* trigonal Al3InNAs3 (P3m1): LDA formation energy -0.25 eV/atom